Computed values

Ni at the coincidence interface of Ru(0001) with Si-terminated 3C-SiC(111), one solute atom per 0.76 nm², matched at 4:3 surface cells, rotated by 30°, SiC strained by 1.4% and 1.4% / r²SCAN (remark: not checked against measurements; an idealized interface, with no sites tried inside the SiC) / segregation energy from a substitutional site in bulk Ru (negative if bound) (most stable site): -0.56 eV
Cl at the [1-210](20-21) STGB in hcp Ru (tilt axis [1-210], boundary plane (20-21)), solute on the Ru site 1.2 Å away from the interface plane, boundary area of 0.72 nm² per solute atom / r²SCAN (remark: this method missed its lab check) / segregation energy from a substitutional site in bulk Ru (negative if bound): -1.48 eV
S impurity at the coincidence-matched Ru(0001)/bilayer-graphene heterointerface, interfacial area of 0.82 nm² per solute, 13:16 surface-cell matching, rotated 13.9°, strains of -1% and -1% applied to the graphene / RPBE+D4 (remark: not checked against measurements; an idealized interface, with no sites tried inside the graphene; its dispersion energy is unsure; its electronic state is unsure) / segregation energy from a substitutional site in bulk Ru (negative if bound) (most stable site): -2.35 eV